Calculated properties

At the r²SCAN level, germanium on the aluminum sublattice at a threading screw dislocation with b = [0001] in AlN (P6$_{3}$mc) (Burgers vector b = [0001], ξ ∥ [0001], most stable core structure found, defect spacing of 10.0 Å along the dislocation line) shows a shortest bond length of Ge at the dislocation core in the +1 charge state of 1.79 Å, a Löwdin Q(Ge), core site, charge state +1 of 1.26 e, a distance r from the core center, most stable site, charge state +1 of 2.5 Å and a percentage excess in Voronoi volume, in the pristine core, at its preferred site in charge state +1 of -2.9 %.

At the r²SCAN level, an Ge atom inserted into amorphous Ta$_{2}$O$_{5}$ (for q = +2, averaged over cells with only the lowest-energy site of each counted) (remark: this method missed its lab check; a learned potential made the glass) shows a d$_{NN}$ of Ge of 1.88 Å.

According to r²SCAN, Ge_Ga substitutional defect in the Ga core of a pure-edge Lomer dislocation in GaAs (F$\bar{4}$3m) (Burgers vector 1/2⟨110⟩, line along ⟨110⟩, glide plane (001), core structure: 5/7 ring, one defect per 16.0 Å of line) (remark: the crystal between the cell's cores is strongly sheared) has a shortest bond length of Ge at the dislocation core in the +1 charge state of 2.43 Å, a Löwdin Q(Ge), core site, charge state +1 of 0.16 e, a distance r from the core center, most stable site, charge state +1 of 2.1 Å and a percentage excess in Voronoi volume, in the pristine core, at its preferred site in charge state +1 of 1.9 %.

According to r²SCAN, an interstitial Ge impurity in a-Si:H with hydrogen concentration of 10 at.% (for q = +2, averaged over cells with only the lowest-energy site of each counted) (remark: this method missed its lab check; a learned potential made the glass; charge or spin leaves the guest in some cells) has a d$_{NN}$ of Ge of 2.40 Å.